Within rev-vdW-DF2, monoclinic TaV3Se10 (Pm, No. 6) is found to have a V2Se5–Ta2Se5 mixing energy (Pmmn endmembers as reference) of 3.601 meV per atom. Within LDA, TaVSe5 (Pmn21) (remark: doubtful: it includes the strain energy of another functional's geometry) is found to have a V2Se5–Ta2Se5 mixing energy (Pmmn endmembers as reference) of 4.688 meV per atom.